DFT results

crystal	space group	theory	remark	mixing energy relative to SiO<sub>2</sub> and GeO<sub>2</sub> in the P6222 structure [meV atom⁻¹]
Si<sub>2</sub>GeO<sub>6</sub>	C222, #21	WC	doubtful: the cell and its end members may not have kept one structure	9.688